DFT results

tetragonal YCuBi2 (P4/nmm, no. 129), (100) facet, 9.0 Å thick / N12 (remark: doubtful: it includes the strain energy of another functional's geometry) / specific surface energy 0.76 J/m²
monoclinic K2HOCl (P21/m, no. 11) / SevenNet-0 (machine-learned potential) / bulk elastic modulus 15 GPa
monoclinic ZrS2Br2 (C2/m, no. 12), two-dimensional structure, 2 monolayers / LDA / valence band maximum below the vacuum level 6.12 eV
monoclinic Pb6Sn2Se7Te (Pm, no. 6), V_Se⁰ defect (site 1 of 7), 32 atoms per supercell, pure elements as reference / r2SCAN+SOC (remark: doubtful: it includes the strain energy of another functional's geometry) / formation enthalpy 2.32 eV
hexagonal CaHSBr (P63mc, no. 186), (11-20) facet, 10.8 Å thick / r2SCAN+SOC (remark: doubtful: it includes the strain energy of another functional's geometry) / specific surface energy 0.34 J/m²
hexagonal La2RhAs2 (P63/mmc, no. 194), (11-20) facet, 6.4 Å thick / HSE06 / work function 3.56 eV
trigonal Mo2CoNi2Si4 (P-3m1, no. 164), (11-20) facet, 5.6 Å thick / r2SCAN / work function 4.34 eV
Fe3Pt2Ni (P4/mmm), (110) surface, 7.5 Å film / PET-OMat-S (machine-learned potential) / specific surface energy 2.19 J/m²
monoclinic HfTi5N4O6 (Cm, no. 8), vanadium substituting for Ti (site 2 of 5), substitution level 1/15 / HSE06 / length of lattice vector a 9.921 Å / cell parameter along the b axis 3.853 Å / lattice parameter c 9.846 Å / average bond length at the dopant site (6 nearest neighbors) 2.004 Å / relative change in mean atomic volume -0.039 %
rhombohedral KScSe2 (R-3m, no. 166), (11-20) facet, 9.9 Å thick / r2SCAN+rVV10 / valence band maximum below the vacuum level 4.61 eV
TiSiO4, (010) film, about 9 Å thick (on the ordered crystal's own axes), with Se for the outermost O / HSE06 (remark: doubtful: the run may have ended in a false, metastable or unconverged electronic or spin state) / work function 5.30 eV
tetragonal TaCu (P4/nmm, no. 129), (100) facet, 11.1 Å thick / HSE03 / work function 4.21 eV